bromine-passivated Si(100)-2×1 surface with one bromine atom on each dimer atom, etch step (*Si)2(*SiBr)SiBr + H2O(g) → (*Si)2SiBr(OH) + *SiHBr (H2O breaking the Si-Si dimer bond), computational cell spanning 1.18 nm² in the surface plane / rev-vdW-DF2//r2SCAN+rVV10 (remark: r2SCAN+rVV10 missed its lab check on barriers) / intrinsic activation barrier (referenced to the adsorbed reactants) 1.65 eV / transition-state energy relative to the separated reactants 1.49 eV / reverse barrier height 1.29 eV
amorphous SiO2 (densified), reaction Si-O + H2O → Si-OH + H-O of one molecule with one Si-O bond, averaged over 3 representative bonds / rev-vdW-DF2 on r2SCAN+rVV10 geometries (remark: barely checked against measurements; the glass is a bond-switching model; probably about 0.2 eV too low, to judge by coupled cluster on molecules; at some sites the attacked bond doesn't fully break; includes the molecule's move from another atom, where it may react more easily) / ETS − E(lowest state of the molecule beside the bond) 1.59 eV